DFT results

crystal  symmetry  system  functional  result
Pb7Se3Te4  R-3m  +1.6% uniaxial strain along [0001]  r2SCAN  a 4.490 Å; unit-cell edge length c 78.53 Å; mass per unit volume 7.987 g/cm3; mean nearest-neighbour distance 3.167 Å; smallest first-neighbour distance of selenium 3.118 Å; first-shell Se bond distance (max.) 3.121 Å
V2MoSn  Ama2  +0.75% biaxial strain in the (010) plane  r2SCAN  a 5.018 Å; unit-cell edge length b 6.988 Å; unit-cell edge length c 7.138 Å; mass per unit volume 8.400 g/cm3; mean nearest-neighbour distance 2.550 Å; smallest first-neighbour distance of tin 2.755 Å